First-principles data

Crystal & Space group & System & Method & Remark & Result \\
\hline
Ba₂BiAlO₆ & Fm3̄m, #225 & - & r²SCAN & may be too low, without LO-TO splitting & max. phonon frequency 695 1/cm \\
praseodymium tribromide (PrBr₃) & P6₃/m, #176 & - & HSE06 & - & high-frequency dielectric constant ε_∞ 4.15; n 2.04; optical birefringence 0.084; below-bandgap Fresnel reflectance 0.117; electronic part of the polarisability (α_el) 14.8 Å³ per formula unit \\
MgPt5P & P4/mmm & - & r²SCAN & - & ω_p 4.5 eV; Fermi velocity v_F (rms) 0.53 ×10⁶ m/s; electronic density of states N(E_F) for both spin directions 0.40 per eV per atom; electron–phonon coupling constant λ 0.26; transport electron-phonon coupling constant 0.27; phonon energy at 50% of the integrated transport EPC strength λ_tr 12 meV \\
brannerite-type thorium titanate & - & temperature: 300 K & r²SCAN & - & grain-interior phonon thermal conductivity parallel to a at 100 nm grain size 2.2 W/mK; b-axis κ_ph within one 100 nm crystallite 3.7 W/mK; κ_L ∥ c (within one 100 nm grain) 2.0 W/mK \\
Y3ONS2 & C2/m & at 300 K & r²SCAN & - & phonon frequency at 50% of cumulative κ_lat (grain size 100 nm) 86 1/cm; phonon frequency at 90% of cumulative κ_lat (grain size 100 nm) 186 1/cm \\
CuAl₅Se₈ & P4̄2m, #111 & - & r²SCAN & - & root-mean-square displacement of Cu along one axis at 0 K 0.055 angstrom; root-mean-square displacement of Al along one axis at 0 K 0.053 angstrom; root-mean-square displacement of Se along one axis at 0 K 0.044 angstrom \\
ordered Sc₂Te₂.₅S₀.₅ & C2/m, #12 & temperature: 600 K & r2SCAN+rVV10 & metallic, and in good metals electrons carry most of the heat; the lattice part leaves out scattering by electrons, so may be too high & κ_ph 1.2 W/mK; lattice thermal conductivity κ_pure of isotopically pure material 1.2 W/mK; lattice thermal conductivity including grain-boundary scattering (100 nm grains) 0.99 W/mK; thermal diffusivity α (lattice only) 0.84 mm²/s; volumetric heat capacity at constant volume 1.48 MJ/(m³ K); mode-heat-capacity-weighted average anharmonic linewidth as a percentage of frequency 5.7 \\
YRhTe & F-43m & - & r²SCAN & - & max. phonon frequency 201 1/cm; highest LO phonon frequency at Γ 200 1/cm; average phonon frequency 136 1/cm; θ_D (from mean phonon frequency) 260 K; largest frequency gap in the phonon band structure 15 1/cm; zero-point energy 25.2 meV/atom \\